Simulation summary

Calculations on Zr3Ge3Si6N16 (P1, #1) with PET-OMat-S+D3(BJ) (machine-learned potential) (remark: without LO-TO splitting) yield a highest phonon wavenumber at q = 0 (without LO–TO splitting) of 992 cm⁻¹.
With DFT (r2SCAN), we obtain for Y2ScGaN4 (P4mm) (remark: without LO-TO splitting) a highest phonon wavenumber at q = 0 (without LO–TO splitting) of 766 cm⁻¹.